monoclinic zirconium dioxide, tantalum–magnesium complex (Ta_Zr–Mg_Zr), charge 0, spin 1/2, about C1 symmetry, nucleus: Zr with 7 O at 2.03 to 2.27 Å, 2.2 Å from the atom with the most spin by PBEsol on HSE06 geometries (remark: this charge is never the stable one; the isotropic part lacks core polarization) → anisotropic component (A∥ − A_iso)/2 of the ⁹¹Zr hyperfine tensor 0.41 MHz
ZrSiO4 (space group I41/amd), vacancy of Zr, charge -1, spin 1/2, about C1 symmetry, nucleus: Zr with 8 O at 2.11 to 2.29 Å, 4.22 Å from the atom with the most spin by DD-PBE0 on HSE06 geometries (remark: this charge is never the stable one; the state is in doubt; the isotropic part lacks core polarization) → anisotropic component (A∥ − A_iso)/2 of the ⁹¹Zr hyperfine tensor -0.13 MHz
ordered Hf0.5Zr0.5O2 (space group Pc), tungsten–silicon complex (W_Hf–Si_Hf), polar orthorhombic phase, Hf and Zr in alternate (001) planes, charge 0, spin 1, about C1 symmetry, nucleus: Zr with 7 O at 2.06 to 2.26 Å, 3.35 Å from the atom with the most spin by hybrid DFT (HSE06) (remark: hardly checked against measurements for such a metal; the isotropic part lacks core polarization) → anisotropic component (A∥ − A_iso)/2 of the ⁹¹Zr hyperfine tensor 0.36 MHz